{"compound": "magnesium orthosilicate", "space_group": "Fd-3m", "method": "GGA-PBE", "electron effective mass [electron masses]": 0.39}
{"compound": "GaB7N4P4", "space_group": "Pmm2", "method": "GFN1-xTB (tight binding)", "electron effective mass [electron masses]": 0.30}
{"compound": "GeBi2Te4", "system": "freestanding sheet, uniaxially strained in-plane by -0.8%, normal to a shortest lattice vector", "method": "GGA-PBE", "electron effective mass [electron masses]": 0.11}
{"compound": "La2LuAlO6", "space_group": "P-6m2", "method": "r²SCAN", "electron effective mass [electron masses]": 0.45}
{"compound": "Ga3AlAs4", "space_group": "Amm2", "system": "pressure: 2 GPa", "method": "GGA-PBE", "electron effective mass [electron masses]": 0.04}
{"compound": "WMoS2Se2", "space_group": "P-6m2", "method": "GGA-PBE", "electron effective mass [electron masses]": 0.63}
{"compound": "Zn5HgSe6", "space_group": "P3m1", "method": "DFT-LDA", "remark": "doubtful: the gap is so narrow that the bands may be inverted", "electron effective mass [electron masses]": 0.05}
{"compound": "GeBi3SbS7", "space_group": "P3m1", "method": "rev-vdW-DF2", "electron effective mass [electron masses]": 0.22}
{"compound": "Ba2TiSnO6", "space_group": "P4/mmm", "system": "pressure: 8 GPa", "method": "GGA-PBEsol", "remark": "doubtful", "electron effective mass [electron masses]": 0.40}
{"compound": "Ga2SeS", "space_group": "P3m1", "method": "PBE+D3(BJ)", "electron effective mass [electron masses]": 0.16}
{"compound": "Ga2AlN3", "space_group": "Cm", "system": "+3% axial strain in the [100] direction", "method": "GGA-PBEsol", "electron effective mass [electron masses]": 0.21}
{"compound": "W2Mo2SSe7", "space_group": "P3m1", "system": "-2.4% biaxial strain in (0001), no Poisson relaxation", "method": "GFN1-xTB (tight binding)", "electron effective mass [electron masses]": 0.96}